Calculated properties

compound, symmetry, functional, result
tetragonal FeRh₉Zn₂, P4/mmm, r²SCAN+SOC, iron orbital moment m_orb for S ∥ c 0.065 Bohr magnetons; iron orbital moment m_orb for S ∥ a 0.057 Bohr magnetons
tetragonal MoPd₆In, P4/mmm, r²SCAN+SOC, molybdenum orbital moment m_orb for S ∥ c -0.012 Bohr magnetons; molybdenum orbital moment m_orb for S ∥ a -0.020 Bohr magnetons
monoclinic MnNbVO₆, Cm, r²SCAN+SOC, V orbital moment for magnetization along [1 0 0.35] -0.003 Bohr magnetons
tetragonal NbMn₂Ga₅, I4/mmm, r²SCAN+SOC, manganese orbital moment m_orb for S ∥ c 0.019 Bohr magnetons; manganese orbital moment m_orb for S ∥ a 0.015 Bohr magnetons